With HSE06 hybrid DFT, we obtain for an Ag substitutional on Si (AgSi) in zirconium silicate [#141] (remark: less sure for a partly filled d or f shell; the host's gap may be too narrow) a double donor level (2+/+) above E_v of 1.30 eV, a double donor level (2+/+) below E_c of 5.16 eV, a transition level (+/-) above E_v of 1.63 eV, a transition level (+/-) below E_c of 4.83 eV, a double acceptor level (-/2-) above E_v of 2.80 eV and a double acceptor level (-/2-) below E_c of 3.66 eV. Calculations on Rh on Hf's site in HfZrO4 [Cmmm] with G0W0 from r2SCAN + r2SCAN relaxation energies (remark: less sure for a partly filled d or f shell; the host's gap may be too narrow; not converged with the cell's size; not checked against measurements) yield an acceptor level (0/-) above E_v of 1.95 eV and a double acceptor level (-/2-) above E_v of 4.14 eV. With r2SCAN meta-GGA, we obtain for C on O's site in MgO [Fm-3m] (net spin 2 μB at charge 0 and 1 μB at charge -1) (remark: this method missed its lab check) an acceptor level (0/-) above E_v of 3.03 eV and an acceptor level (0/-) below E_c of 2.67 eV. Calculations on an As–H defect pair (As_Ga–Hᵢ) in gallium arsenide (overall spin moment 0 μB when the defect charge is +1, 1 μB when it is 0, metastable arrangement when it is +1) with HISS (remark: one charge is never the lowest (negative U); this method missed its lab check) yield a donor level (+/0) above E_v of 0.81 eV and a donor level (+/0) below E_c of 0.91 eV. With DD-RSH-CAM, we obtain for Si at an interstitial site (Siᵢ) in rhombohedral lanthanum aluminate [#167] (remark: r2SCAN misplaces the host's 4f levels; a lower state may be missing; a charge may not be stable; the host's gap may be too wide; this method missed its lab check) a double donor level (2+/+) above E_v of 5.10 eV, a double donor level (2+/+) below E_c of 1.32 eV, a donor level (+/0) above E_v of 5.17 eV and a donor level (+/0) below E_c of 1.25 eV. Calculations on Mo at an interstitial site (Moᵢ) in InAl₃As₄ [#215] (chemically ordered alloy) with r2SCAN with HSE06 band edges (remark: a lower state may be missing; less sure for a partly filled d or f shell; a charge may not be stable; an unsure finite-size correction) yield a triple donor level (3+/2+) above E_v of 0.04 eV and a triple donor level (3+/2+) below E_c of 2.11 eV. With DD-r2SCAN, we obtain for F on N's site next to S on N's site in wurtzite GaN [P63mc] (net spin 0 μB at charge +3 and 1 μB at charge +2, in a metastable form at charge +3) (remark: one charge is never the lowest (negative U); the pair isn't bound at some charges) a triple donor level (3+/2+) above E_v of 2.30 eV and a triple donor level (3+/2+) below E_c of 1.39 eV. With r2SCAN with HSE06 band edges, we obtain for an Ag substitutional on Li (AgLi) in ferroelectric lithium niobate [#161] (remark: less sure for a partly filled d or f shell; a charge may not be stable; the host's gap is unsure) a transition level (4+/3+) above E_v of 1.20 eV, a transition level (4+/3+) below E_c of 3.83 eV, a triple donor level (3+/2+) above E_v of 1.35 eV, a triple donor level (3+/2+) below E_c of 3.68 eV, a double donor level (2+/+) above E_v of 1.85 eV and a double donor level (2+/+) below E_c of 3.18 eV. Calculations on a C–vacancy defect pair (CSi–VN) in beta-silicon nitride [#176] (N site, CN = 3 (Si), d_avg = 1.74 Å, M = 0 μB (q = -1), 1 μB (q = -2), metastable at q = -2) with DD-r2SCAN yield a double acceptor level (-/2-) above E_v of 6.04 eV and a double acceptor level (-/2-) below E_c of 0.91 eV. Calculations on F on O's site next to a vacancy of Be in wurtzite BeO [P63mc] (in its lowest form at each charge) with DD-r2SCAN (remark: the spin is unsure; not checked against measurements) yield a donor level (+/0) above E_v of 2.32 eV, a ∂(ε(+1/0) − E_VBM)/∂P of -4 meV/GPa and a rate of change with pressure of E_C − E_T for the (+1/0) level of 55 meV/GPa. With r2SCAN+rVV10, we obtain for Zr_Mo + H adatom pair in a suspended 2H-MoTe₂ monolayer (remark: the same atoms are lower as another defect; such values missed their lab check) a donor level (+/0) above E_v of -0.17 eV, a donor level (+/0) below E_c of 1.35 eV, a (+1/0) charge transition level relative to the vacuum level of -5.25 eV, an acceptor level (0/-) above E_v of 0.43 eV, an acceptor level (0/-) below E_c of 0.74 eV and a (0/-1) charge transition level relative to the vacuum level of -4.64 eV. With HSE06 hybrid DFT, we obtain for a Zn–Si defect pair (Zn_Si–Siᵢ) in silicon (net magnetization 0 μB (q = +2), 1 μB (q = +1)) (remark: it has rearranged away from the named sites) a double donor level (2+/+) above E_v of 0.32 eV and a double donor level (2+/+) below E_c of 0.82 eV. With HSE06 hybrid DFT, we obtain for a Bi substitutional on Ga (BiGa) in GaAl₃P₄ [#215] (chemically ordered alloy) (remark: spin-orbit coupling matters here, and is left out) a double donor level (2+/+) above E_v of 0.65 eV, a double donor level (2+/+) below E_c of 1.66 eV, a donor level (+/0) above E_v of 1.19 eV and a donor level (+/0) below E_c of 1.11 eV. With HSE06 hybrid DFT, we obtain for B on S's site in zinc-blende ZnS [F-43m] (remark: the host's gap may be too narrow) an acceptor level (0/-) above E_v of 1.75 eV, an acceptor level (0/-) below E_c of 1.63 eV, a double acceptor level (-/2-) above E_v of 2.64 eV and a double acceptor level (-/2-) below E_c of 0.74 eV. Calculations on C at an interstitial site (Cᵢ) in 3R-molybdenum disulfide [#160] with r2SCAN+rVV10 with HSE06 band edges (remark: a lower state may be missing) yield an acceptor level (0/-) above E_v of 0.58 eV, an acceptor level (0/-) below E_c of 0.84 eV, a double acceptor level (-/2-) above E_v of 1.06 eV and a double acceptor level (-/2-) below E_c of 0.36 eV. With r2SCAN meta-GGA, we obtain for Co interstitial in a-LaAlO₃ (lowest-energy site per supercell, averaged over supercells) (remark: not checked against measurements; a learned potential made the glass) a triple donor level (3+/2+) above E_v of 1.06 eV, a double donor level (2+/+) above E_v of 2.47 eV, a donor level (+/0) above E_v of 3.13 eV and an acceptor level (0/-) above E_v of 3.76 eV. Calculations on Cl on C's site next to a vacancy of Si in 4H-SiC [P63mc] (on the hexagonal site of C and the quasi-cubic site of Si, net spin 2 μB at charge +1 and 1 μB at charge 0) with DD-r2SCAN (remark: the spin is unsure) yield a donor level (+/0) above E_v of 1.66 eV and a donor level (+/0) below E_c of 1.85 eV. With HISS, we obtain for an Ag substitutional on Al (AgAl) in aluminum nitride (net magnetization 3 μB (q = +1), 2 μB (q = 0)) (remark: this method missed its lab check) a donor level (+/0) above E_v of 1.42 eV and a donor level (+/0) below E_c of 5.20 eV. With HSE06 hybrid DFT, we obtain for a Re substitutional on Al (ReAl) in GaAl₇N₈ [#8] (atomically ordered alloy, substitution at the 4b Wyckoff site, 4 neighbouring N atoms, average site–N distance 1.89 Å) (remark: spin-orbit coupling matters here, and is left out; less sure for a partly filled d or f shell; the host's gap may be too narrow) an acceptor level (0/-) above E_v of 4.33 eV, an acceptor level (0/-) below E_c of 0.90 eV, a double acceptor level (-/2-) above E_v of 4.89 eV and a double acceptor level (-/2-) below E_c of 0.34 eV. Calculations on a Ru-on-Dy substitution in cubic Dy₂O₃ [Ia3̄] (8a site, CN = 6 (O), d_avg = 2.28 Å) with r2SCAN with HSE06 band edges (remark: less sure for a partly filled d or f shell; the host's gap may be too narrow) yield a double donor level (2+/+) above E_v of 2.13 eV, a double donor level (2+/+) below E_c of 3.32 eV, a donor level (+/0) above E_v of 3.04 eV, a donor level (+/0) below E_c of 2.41 eV, an acceptor level (0/-) above E_v of 3.85 eV and an acceptor level (0/-) below E_c of 1.60 eV. Calculations on an Ag substitutional on Zr (AgZr) in monoclinic zirconia [#14] (overall spin moment 1 μB when the defect charge is +2, 0 μB when it is +1, metastable arrangement when it is +1) with HISS (remark: the same atoms are lower as another defect; the host itself traps this carrier about as well; this method missed its lab check) yield a double donor level (2+/+) above E_v of 0.85 eV and a double donor level (2+/+) below E_c of 5.29 eV. Calculations on a Ga–vacancy defect pair (GaZn–VO) in zinc oxide (net magnetization 1 μB (q = +2), 0 μB (q = +1)) with HISS (remark: one charge is never the lowest (negative U); the pair isn't bound at some charges; this method missed its lab check) yield a double donor level (2+/+) above E_v of 1.47 eV and a double donor level (2+/+) below E_c of 1.99 eV. With DD-r2SCAN, we obtain for a C–vacancy defect pair (CAl–VO) in alpha-alumina [#167] (overall spin moment 0 μB when the defect charge is +1, 1 μB when it is 0, metastable arrangement when it is +1) (remark: it has rearranged away from the named sites; one charge is never the lowest (negative U)) a donor level (+/0) above E_v of 4.92 eV and a donor level (+/0) below E_c of 5.23 eV. Calculations on a Pb substitutional on Al (PbAl) in GaAlSb₂ [#115] (chemically ordered alloy) with r2SCAN+rVV10 with HSE06 band edges (remark: spin-orbit coupling matters here, and is left out; this method missed its lab check) yield a donor level (+/0) above E_v of 0.96 eV and a donor level (+/0) below E_c of 0.14 eV. With r2SCAN meta-GGA, we obtain for a Mn substitutional on Hf (MnHf) in zircon-type hafnium silicate (net magnetization 4 μB (q = -1), 5 μB (q = -2)) (remark: this method missed its lab check) a double acceptor level (-/2-) above E_v of 2.54 eV and a double acceptor level (-/2-) below E_c of 3.45 eV. With HSE06 hybrid DFT, we obtain for a Re substitutional on Ti (ReTi) in tetragonal strontium titanate (net magnetization 0 μB (q = +3), 1 μB (q = +2)) (remark: depends on the cell's size; may include a distortion of the host itself) a triple donor level (3+/2+) above E_v of 2.09 eV and a triple donor level (3+/2+) below E_c of 1.27 eV. With HISS, we obtain for Mn on In's site in bixbyite In2O3 [Ia-3] (on the In site with 6 O neighbours at a mean 2.19 Å, net spin 3 μB at charge +1 and 4 μB at charge 0, in a metastable form at charge +1) (remark: this method missed its lab check) a donor level (+/0) above E_v of 1.54 eV and a donor level (+/0) below E_c of 2.00 eV. With HSE06 hybrid DFT, we obtain for Ta on Si's site in zinc-blende GeSi [F-43m] (remark: spin-orbit coupling matters here, and is left out; less sure for a partly filled d or f shell) an acceptor level (0/-) above E_v of 0.67 eV and an acceptor level (0/-) below E_c of 0.42 eV. Calculations on a Sb substitutional on Se (SbSe) in alpha-germanium selenide with HSE06 hybrid DFT (remark: may be too deep; a charge may not be stable; a less sure level; not checked against measurements) yield a donor level (+/0) above E_v of 0.00 eV and a donor level (+/0) below E_c of 1.36 eV. With DD-r2SCAN, we obtain for a Se substitutional on O (SeO) in β-gallium oxide [#12] (on O bonded to 4 Ga at 2.01 Å on average, magnetization 0 μB per cell at charge +6 and 1 μB per cell at charge +5) (remark: it has rearranged away from the named sites; one charge is never the lowest (negative U); an unsure charge correction) a transition level (6+/5+) above E_v of 1.95 eV and a transition level (6+/5+) below E_c of 3.59 eV. Calculations on a Sc substitutional on Ce (ScCe) in fluorite ceria (net magnetization 3 μB (q = +2), 2 μB (q = +1)) with r2SCAN meta-GGA (remark: the same atoms are lower as another defect; the host itself traps this carrier about as well; this method missed its lab check) yield a double donor level (2+/+) above E_v of 0.06 eV and a double donor level (2+/+) below E_c of 2.18 eV. Calculations on Ni on Al's site in luzonite Ga3AlAs4 [P-43m] (an ordered alloy) with HSE06 hybrid DFT (remark: less sure for a partly filled d or f shell; a charge may not be stable; this method missed its lab check) yield a double acceptor level (-/2-) above E_v of 1.42 eV and a double acceptor level (-/2-) below E_c of 0.25 eV.